Pt7Sn3 (space group C2/m) | r2SCAN meta-GGA | volume-normalised absorption cross-section of a small spherical particle in water over 400–700 nm: 12 μm²/μm³ | volume-normalised absorption cross-section of a small spherical particle in water over 700–1350 nm: 2.9 μm²/μm³
Ca8Pd2Sn (space group C2/m) | r2SCAN meta-GGA | heat of formation: -0.4 eV/atom
CaAc2Si2 (space group P4/mbm) | r2SCAN meta-GGA | electric field gradient (EFG) V_zz at silicon nuclei: 2.75 ×10²¹ V/m² | Si quadrupolar asymmetry parameter η_Q: 0.18
KPdPaTe3 (space group Cmcm) | r2SCAN+rVV10 | hole effective mass along the a axis: 0.55 m₀ | m_h* (∥ c): 2.5 m₀
LaAuAs (space group P63/mmc) | r2SCAN meta-GGA | per-atom electron population of the occupied La(5d) states: 2.1 | band center ε_5d − E_F of occupied La states: -3.03 eV | per-atom electron population of the occupied La(4f) states: 0.2 | band center ε_4f − E_F of occupied La states: -2.56 eV | per-atom electron population of the occupied Au(5d) states: 9.5 | band center ε_5d − E_F of occupied Au states: -5.18 eV
Na3In3SnO8 (space group R-3m) | r2SCAN meta-GGA | mean atoms-in-molecules (AIM) charge on Na: 0.88 e | mean atoms-in-molecules (AIM) charge on In: 1.90 e | mean atoms-in-molecules (AIM) charge on Sn: 2.46 e | mean atoms-in-molecules (AIM) charge on O: -1.35 e
YFe2O4 (space group C2/m) | r2SCAN+U | magnetization M: 0.0 μB per atom
Pd15AgBi4 (space group P4/mmm) | r2SCAN meta-GGA | Pd–Bi nearest-neighbor distance: 2.77 Å | Pd–Ag nearest-neighbor distance: 2.81 Å | distance between nearest palladium atoms: 2.81 Å